Calculated properties

Ca6Mg3Zn (P21/m) by r2SCAN meta-GGA -> orbital-resolved DOS at EF for Ca 3d (eV⁻¹ per Ca atom) 0.76, orbital-resolved DOS at EF for Zn 3d (eV⁻¹ per Zn atom) 0.005
Ag(C2H6N2S)(CN) (P-1) by r²SCAN+rVV10 -> elastic tensor component C11 20.2 GPa, elastic tensor component C12 15.8 GPa, elastic tensor component C13 12.6 GPa, elastic tensor component C22 28.3 GPa, elastic tensor component C23 21.8 GPa, elastic tensor component C33 43.6 GPa
LaCu9Si4 (#140) by r2SCAN meta-GGA -> computed E_gap 0.00 eV
Zn2InPN4 (Pmn21) by r²SCAN + spin-orbit coupling -> valence-band spin splitting 0.00 meV, spin-splitting energy ΔE (CB) 0.00 meV
Mg2SbN (#194) by r2SCAN meta-GGA -> wavelength at the reflectance minimum 680 nm, reflectance at the dip minimum 36 %
La2Rh2Ir3B4 (Fmmm) by r2SCAN meta-GGA -> shortest Rh–B distance 2.14 Å, shortest Ir–B distance 2.19 Å, shortest La–B distance 3.06 Å
MgCuAgAu (#129) by r2SCAN meta-GGA -> Fermi-level DOS including spin-orbit effects 0.28 per eV per atom
PtSc6Se5 (#12) by r2SCAN meta-GGA -> elastic tensor component C46 11.2 GPa
Sn3Se3S (Cmcm), 119Sn Mössbauer spectrum by r²SCAN+rVV10 -> average isomer shift relative to CaSnO3 or SnO2 2.94 mm/s
Ba2Zn3GaGe4 (P-4m2) by r2SCAN meta-GGA -> real permittivity ε′ at 633 nm 6.8, ε″(633 nm) 22
BaYAgS3 (#63) by r²SCAN shifted to the HSE06 gap -> computed E_onset − Eg 0.53 eV, optical absorption edge at 10 μm⁻¹ (direct transitions only) 4.07 eV, direct absorption coefficient at 589 nm 0.00 per μm, photovoltaic efficiency limit of a 0.5 μm film from direct optical transitions 3.6 %
HfVZn4 (#216) by r2SCAN meta-GGA -> spectral reflectance R(λ) at 450 nm 56 %, spectral reflectance R(λ) at 550 nm 56 %, spectral reflectance R(λ) at 633 nm 58 %, spectral reflectance R(λ) at 650 nm 58 %